Computed values

a free-standing (101) film of 6 cation layers cut from polar orthorhombic (Pca21) HfO2, polar axis c, with 3 H2O taken up on each face and 1 × (H⁺ taken off on the positive face and H⁺ added on the negative face) per 36 Å² cell
functional: HSE06 on r2SCAN+rVV10 geometries
remark: not checked against measurements; the bare film is only metastable; sensitive to the arrangement of H
ΔIP vs. bare film (bulk VBM reference, mean of both surfaces): -1.25 eV

a free-standing (111) film of 5 cation layers cut from polar orthorhombic (Pca21) Hf0.5Zr0.5O2, polar axis c, Hf and Zr in alternate planes, with 2 × (O replaced by NH) on each face per 45 Å² cell
functional: one-shot HSE06 on r2SCAN+rVV10 orbitals and geometries
remark: not checked against measurements; sensitive to the arrangement of H
ΔIP vs. bare film (bulk VBM reference, mean of both surfaces): -1.26 eV

freestanding (101)-oriented ZrO2 thin film 8 cation layers thick, cut from the ferroelectric orthorhombic Pca2_1 phase, biaxially strained by -1.5%, positive and negative faces capped with OH⁻ and H⁺ respectively, 1 of each per 36 Å² cell, polar axis [001]
functional: r2SCAN+rVV10
remark: not checked against measurements; the bare film is only metastable; sensitive to the arrangement of H
ΔIP vs. bare film (bulk VBM reference, mean of both surfaces): -0.37 eV